PBEsol on HSE06 geometries run on hexagonal gallium nitride, (B_Ga + Cd_Ga) complex, charge 0, spin 1/2, about C1 symmetry, nucleus: Ga with 4 N at 1.94 to 2.00 Å, 3.28 Å from the atom with the most spin finished: ⁶⁹Ga nuclear quadrupole coupling eQV_zz/h = 6.46 MHz, integrated spin magnetization in the atom's Voronoi volume = -0.001 electrons
r2SCAN on HSE06 geometries run on beta-gallium(III) oxide in C2/m, no. 12, (Al_Ga + Li_Ga) complex, charge -1, spin 1/2, on the Ga site with 4 O at a mean 1.84 Å and the Ga site with 6 O at a mean 2.00 Å, about C1 symmetry, nucleus: Ga with 6 O at 1.93 to 2.09 Å, 2.01 Å from the atom with the most spin finished: ⁶⁹Ga nuclear quadrupole coupling eQV_zz/h = 11.9 MHz, integrated spin magnetization in the atom's Voronoi volume = -0.007 electrons